DFT results

silicon carbide (P-6m2) | DFT-HSE06 | calculated direct gap Eg^dir: 3.00 eV | ρ: 3.18 g cm⁻³ | energy relative to the most stable decomposition products: 133 meV/atom; vs experiment: SiC (3C, F-43m): smallest direct gap = 6.0 eV (298 K); SiC (phase not stated): density = 3.21 g/cm³ (300 K)
CuCdGeO4 (P21/c) | DFT-HSE06 | calculated direct gap Eg^dir: 3.37 eV | ρ: 5.87 g cm⁻³ | energy relative to the most stable decomposition products: 14 meV/atom
ZnAl2SnP4 (I-4) | DFT-HSE06 | calculated direct gap Eg^dir: 2.18 eV | calculated band gap in the presence of spin-orbit coupling: 2.02 eV
Li2UMo2O10 (P-1) | DFT-HSE06 | calculated direct gap Eg^dir: 4.64 eV